Bis(ethylbenzene)molybdenum adsorbed on a full inhibitor layer of butylphosphonic acid (bound by BuPO3H2 → PC4H10O3* + ½ H2; 5.9 per nm²) on clean (110) surface of molybdenum (1.54 nm² surface unit cell, gas-phase pressure of 10 Pa) was studied in transition-state theory on r2SCAN+rVV10 (remark: not checked against measurements; with estimated vibrations), where its log10(equilibrium coverage) of the molecularly adsorbed species at 250 °C, as a fraction of sites and with reactions neglected equals -10.5.
the aqueous oxidation of the Si-Ge bond of SiH-Ge at a corner of a ten-atom cage cut from silicon and capped with H, as on a (111) face, with Si elsewhere (a cluster model of SiGe) by HO2⁻ (3 more waters included explicitly, 1 mol dm⁻³ etchant, oxidation proceeds stepwise) was studied in PBE0-D3(BJ)/SMD//B3LYP-D4 (remark: this method missed its lab check; the change with temperature is unreliable; ωB97M-V's barriers for Ge and SiGe are far above those from measured etch rates), where its log10(k_Eyring/s⁻¹) per bond at 80 °C with 1 mol/L etchant equals 3.4.
A Si atom (bonded to 2 H and 2 N, and to Co of the surface) of intact adsorbed SiH2(NMe2)2 on adsorbate-free (111) surface of CoSi₂ with Si/Co/Si as its top three atomic layers (adsorbate coverage of 0.91 per nm²) was studied in RPBE ΔSCF on r2SCAN+rVV10 geometries (remark: not checked against measurements; partly dissociated, with a bond stretched by over 18%), where its core-level Si 2p3/2 binding-energy shift (relative to Si bonded to 2 H and 2 N in gaseous SiH2(NMe2)2, after adding the adsorbate-free surface's work function) equals -1.24 eV.
Within HSE06, Cu_C in diamond (carbon) (most stable configuration of each charge state) is found to have a formation energy relative to the unstrained crystal at -1.5% hydrostatic volume strain, defect charge 0 of 395 meV, a formation energy relative to the unstrained crystal at +1.5% hydrostatic volume strain, defect charge 0 of -386 meV, a strain-induced change in formation energy of the defect in charge state 0, most favourable orientation, (001) biaxial strain of -2% of 914 meV, a strain-induced change in formation energy of the defect in charge state 0, most favourable orientation, (001) biaxial strain of +2% of -916 meV, a formation energy at -1% strain under [110] uniaxial stress relative to the unstrained crystal, charge state 0, energetically most favourable orientation of 225 meV and a formation energy at +1% strain under [110] uniaxial stress relative to the unstrained crystal, charge state 0, energetically most favourable orientation of -228 meV.
Within r2SCAN+rVV10, HCl on β-Si₃N₄(0001) (6.0 Si-H/nm², 6.0 NH/nm²) (molecular adsorption, coverage 0.67 nm⁻²) (remark: not checked against measurements) is found to have an E_ads (negative for stable adsorption) of -0.34 eV.
Within PBE0-D3(BJ)/SMD//B3LYP-D4, aqueous-phase acidic Si–F hydrolysis with H₃O⁺ in a Si(SiH₃)₃–F cluster representing silicon after halogen etching (direct reaction in 1 M etchant without forming an adduct, 3 extra explicit solvent waters) (remark: this method missed its lab check; no saddle was found, so a constrained structure stands in for it; a structure keeps a stray imaginary mode; probably too high, as the hydronium must stay beside the bond) is found to have a Gibbs energy of activation Δ‡G with respect to the separate reactants (Si-O forms as Si-F breaks, transfer of 2 H, T = 25 °C) of 89.3 kJ/mol.
The perfect 1/3⟨11-20⟩ basal screw dislocation in aluminum nitride [P6₃mc, hexagonal] (Burgers vector 1/3⟨11-20⟩, line along ⟨11-20⟩, core structure: shuffle set, in the middle of a six-membered ring, dipole array with cores 15 Å apart) was studied in r2SCAN (remark: not checked against measurements), where its minimum bond angle in the dislocation core equals 91 °, its upper limit of the bond-angle range at the core equals 133 °, its minimum relative change in atomic Voronoi volume at the dislocation core, relative to bulk equals -1.5 % and its upper limit of the per-atom Voronoi volume change with respect to the perfect crystal, core region equals 4.6 %.
gaseous AlMe2⁻ (singlet, anion of: dimethylaluminium) was studied in ωB97X-D3(BJ), where its center-to-ligand Al-C separation equals 2.049 Å and its C–Al–C interatomic angle equals 97 °.
Within r2SCAN-D4//ωB97X-D3(BJ), the gas-phase ion-pair formation e⁻ + TaCl4Br → TaCl4⁺ + Br⁻ + e⁻ (remark: not checked against measurements) is found to have a thermochemical threshold at 0 K of 6.80 eV.
Within r2SCAN-D4/SMD//B3LYP-D4, the Sn–O bond-breaking reaction with two HF in aqueous etching of SnO₂, modeled by the Sn(OH)₃-OSn(OH)₃ cluster (3 extra explicit H2O, [preassociated etchant] = 1 M, via initial coordination of the entering group to the metal) (remark: this method missed its lab check; the metal has fewer neighbors than in many solids, so may react far more easily than its film; the metal may hold too few waters; ωB97M-V's barriers on metals are below measured ones; forms with a further bridge, which can be much lower, were left out) is found to have an activation free energy at 25 °C (largest rise from the reactants or any earlier minimum) of 67.0 kJ/mol and a log10 of the Eyring rate constant per bond (s⁻¹) at 25 °C and 1 M preassociated etchant of 1.1.
Within rev-vdW-DF2, the transition state for diffusion of H into the Ir(100) surface (1.7 H atoms/nm², between its most stable site on the surface and that up to 2.15 Å deep) (remark: the real surface reconstructs, unlike this one) is found to have a H vib. freq. (fixed host, lower of 2 modes ⊥ to path) of 1251 cm-1 and a wavenumber ν̃ of the higher of two localised H modes across the path in a static lattice of 1706 cm-1.
Within LAK on r2SCAN geometries, a Ga atom (with a share of the trapped electrons; neighbours O at 1.83, 1.83 and 1.93 Å; nearest metal Zn at 2.64 Å; 1.58 Å from the defect) at an O vacancy (charge 0; the missing O was bonded to 1 Ga and 3 Zn; nearest metals Ga at 1.6 Å, Zn at 1.6 Å, Zn at 1.9 Å, Zn at 2.5 Å and Zn at 3.3 Å) in amorphous In-Ga-Zn oxide (In:Ga:Zn = 1:3:6) (remark: such values missed their lab check; a learned potential made the glass) is found to have a quadrupole interaction constant C_Q of the ⁷¹Ga nucleus of 17.2 MHz and an electric-field-gradient (EFG) asymmetry η of 0.58.
Ta on B's site in BN [F-43m] was studied in DD-RSH-CAM, where its zero-phonon line for electron capture in charge state +2 equals 3.66 eV, its reorganisation energy λ for electron capture by a centre of charge +2 equals 0.51 eV, its ⟨ħω⟩ (e⁻ capture, initial q = +2) equals 132 meV, its S (Huang–Rhys, lower bound) for e⁻ capture at q = +2 equals 3.9, its classical energy barrier to non-radiative electron capture by the defect in charge state +2 equals 4.89 eV and its PL peak position for radiative electron capture by the +2 charge state equals 3.16 eV.
Within HSE06 on r2SCAN geometries, an In atom (neighbours O at 2.06, 2.06, 2.09, 2.18 and 2.23 Å; nearest metal Zn at 2.89 Å; 3.54 Å from the defect) at an O vacancy holding one H (charge 0; as H on metal; the missing O was bonded to 1 In and 2 Ga; nearest metals Ga at 1.6 Å, In at 2.1 Å, Ga at 2.4 Å, In at 3.5 Å and Zn at 3.5 Å) in InGaZnO₄ (amorphous, low density, 5.53 g/cm³) (remark: not checked against measurements; a learned potential made the glass; this method's Ga and In couplings were 30 to 70% too small in two measured radicals; the isotropic part lacks core polarization; this form is never the stable one in HSE06) is found to have an isotropic hyperfine constant A_iso of ¹¹⁵In of 29.4 MHz, a ¹¹⁵In hyperfine interaction along the principal axis of weakest coupling of 23.3 MHz, an intermediate-magnitude principal value of the ¹¹⁵In hyperfine tensor of 23.9 MHz and a strongest principal hyperfine coupling to the indium-115 nucleus of 41.0 MHz.
An O atom (bonded to C, and to Al and Ru of the surface) of intact adsorbed HCHO on pristine RuAl (110) facet (adsorbate coverage of 1.00 per nm²) was studied in r2SCAN on r2SCAN+rVV10 geometries, where its ground-state Bader charge of O equals -1.26 e, its Bader charge on O in the core-hole state, including the charge of the hole equals -0.81 e and its Bader electrons gained by the adsorbate upon core-hole creation (overestimates the charge transfer) equals 0.63.
Within r2SCAN+rVV10//rev-vdW-DF2, the reaction Ta(N(CH3)2)2* + H* → Ta(N(CH3)2)* + HN(CH3)2* on Al-terminated Al3Ta(110) (remark: this method puts whole depositions too far uphill) is found to have a reaction energy relative to isolated adsorbed species, without coadsorbate interactions of 0.29 eV.
Within HSE06 on r2SCAN geometries, a Ga atom (bonded to 4 O; 2.56 Å from the defect) at an O vacancy holding one H (charge +1; as H on metal; the missing O was bonded to 1 In, 1 Ga and 1 Zn; nearest metals In at 1.8 Å, Zn at 2.5 Å, Ga at 2.6 Å, In at 3.2 Å and Zn at 3.4 Å) in amorphous InGaZnO_x (In/Ga/Zn molar ratio 1/1/4) (remark: such values missed their lab check; a learned potential made the glass) is found to have a quadrupole interaction constant C_Q of the ⁷¹Ga nucleus of -23.4 MHz.
One triplet O2 molecule in densified amorphous SiO₂ network (at the bottleneck of one simulation cell, in a ring of 8 Si and 8 O, centered 1.65 Å from the nearest atom of the unperturbed glass, shortest O–O contact 2.43 Å) was studied in PBE0-D3(BJ) on r2SCAN+rVV10 geometries (remark: not checked against measurements; the glass is a bond-switching model; the search can miss sites where the gas takes an electron or reacts), where its bottleneck energy of the easiest permeation path through the glass, relative to the permeant in vacuum equals 1.46 eV and its bottleneck energy of the easiest diffusion path through the glass, relative to the most stable site equals 1.57 eV.
interstitial H near the interface of HfO2 on Si(001) (0.6 Å into the Si from interface 1, the upper (001) face of Si against HfO2, bonded to 1 O at charge +1, bonded to 1 Hf + 1 Si at charge -1) was studied in HISS (remark: one site in one model; one charge is only metastable; its depth differs with its charge; the same calculation in HSE06 missed its lab check), where its E(+1/0) − EV, with EV of Si equals 2.41 eV and its E(+1/-1) − EV, with EV of Si equals 1.58 eV.
the first transition state in the aqueous cleavage of the Si-Si bond of SiF-Si at a corner of a ten-atom cage cut from silicon and capped with H, as on a (111) face (a cluster model of silicon) by water (3 further explicit waters, in pure water, associative path; at this point: Si-O forms) was studied in ωB97M-V/SMD//B3LYP-D4, where its Wiberg bond order (WBO) of the silicon–silicon bond to the leaving group equals 0.87, its intrinsic atomic orbital partial charge on the central silicon atom equals 0.72 e, its leaving-silicon IAO charge equals 0.11 e and its Wiberg bond index of the forming Si–O bond equals 0.45.
the reaction SiF2I2* → SiF2I* + I* on Co/Si-terminated CoSi(100) was studied in optB88-vdW//rev-vdW-DF2 (remark: the same calculation in rev-vdW-DF2 missed its lab check), where its reaction barrier measured from the adsorbed reactant equals 0.10 eV and its apparent activation barrier, referenced to the gas-phase reactant equals -1.19 eV.
Within RPBE, a Si dangling bond (backed by three Si, a centre of the Pb family) near the interface of SiO₂ layer on Si₀.₇₅Ge₀.₂₅(110) strained to match silicon in-plane (0.9 Å into the Si0.75Ge0.25 from interface 1, total charge 0, reaction: Si• + H2 → Si-H + H) (remark: one path at one site in one model; the released atom ends up bonded, not free; the reactants have a lower arrangement; the same calculation in HSE06 missed its lab check) is found to have an energy change from the isolated neutral dangling bond and gaseous H₂ to the initial state of 0.52 eV.
A nearest-neighbor C_Si–Cᵢ pair in diamond cubic silicon [Fd3̄m, cubic] (charge 0, spin 1, about D2d symmetry, nucleus: Si with 4 Si at 2.35 Å, 5.49 Å from the atom with the most spin, mean of 8 alike) was studied in PBEsol on HSE06 geometries (remark: the isotropic part lacks core polarization), where its ²⁹Si isotropic hyperfine coupling constant equals -7.75 MHz and its axial spin-dipolar term b of the ²⁹Si A-tensor (A∥ = a_iso + 2b) equals -0.51 MHz.
Ru(EtCp)2 adsorbed on Co(0001), with a full layer of H in fcc hollows (molecular adsorption, coverage 1.19 nm⁻²) was studied in r2SCAN+rVV10 (remark: not checked against measurements; a dense layer's value rather than a lone molecule's), where its E_ads (negative for stable adsorption) equals -0.97 eV.
Within B2GP-PLYP-D3(BJ)//ωB97X-D3(BJ), the gas-phase dissociative electron attachment e⁻ + SiMe2(tBu) → SiMe(tBu) + CH3⁻ (remark: not checked against measurements) is found to have a thermochemical threshold at 0 K of 2.78 eV.
In₂O₃ (space group Ia-3) with 6.25% of the In atoms replaced by W (1.9×10²¹ cm⁻³) (neutral dopant in a periodic supercell, site coordinated by 6 O, undoped r2SCAN lattice parameters, site symmetry 2, without SOC) was studied in HSE06 on r2SCAN geometries (remark: not checked against measurements; another form is close in energy, and other methods may prefer it), where its EF − E_CBM of the pure host at equal electron concentration with a homogeneous compensating background charge equals 1.774 eV.
the gas-phase dissociation Ti(OMe)3(SMe)⁻ → Ti(OMe)3⁻ + SMe was studied in ωB97M-V//ωB97X-D3(BJ) (remark: not checked against measurements), where its dissociation energy D_0 equals 3.70 eV.
the dissociative attachment process e + AsOBr₂ → Br⁻ + AsOBr in the gas phase was studied in ωB97M-V//ωB97X-D3(BJ) (remark: not checked against measurements), where its thermochemical threshold at 0 K equals -2.50 eV.
the gas-phase reaction Co(guan)3 → Co(guan)2 + guan (guan: N,N'-diisopropyl-2-dimethylamidoguanidinato) was studied in a collision-limit estimate on r2SCAN-D4//PBE0-D3(BJ) (remark: not checked against measurements; the functionals disagree widely; a ground state's spin is unsure), where its log10 of the upper limit to the high-pressure-limit rate constant (s⁻¹) at 200 °C equals 7.2, its log10 of the upper limit to the high-pressure-limit rate constant (s⁻¹) at 300 °C equals 10.1 and its log10 of the upper limit to the high-pressure-limit rate constant (s⁻¹) at 400 °C equals 12.0.
Within PBEsol on HSE06 geometries, Fe on Si's site in 4H-SiC [P63mc] (4H polytype, charge 0, spin 2, on the hexagonal site of Si, about Cs symmetry, nucleus: Si with 4 C at 1.86 to 1.89 Å, 3.09 Å from the atom with the most spin, the higher in isotropic coupling's size of 2 such) is found to have a net spin within the atom's Voronoi cell of 0.029 electrons.
gaseous PF2Cl (name: chlorodifluorophosphine) was studied in ωB97X-D3(BJ), where its Hirshfeld atomic charge of P equals 0.35 e, its q_Hirshfeld per F atom equals -0.13 e and its Hirshfeld atomic charge of Cl equals -0.09 e.
Within LAK on r2SCAN geometries, an In atom (bonded to 6 O; 3.87 Å from the defect) at interstitial H (charge -1; as H on metal; nearest metals Zn at 1.6 Å, In at 2.0 Å, Zn at 2.8 Å, Zn at 3.5 Å and Zn at 3.6 Å) in amorphous InGaZnO_x (In/Ga/Zn molar ratio 2/1/2) (remark: such values missed their lab check, which had only other elements; a learned potential made the glass; usually not the lowest form at this charge) is found to have a ¹¹⁵In quadrupolar coupling constant C_Q of -123 MHz.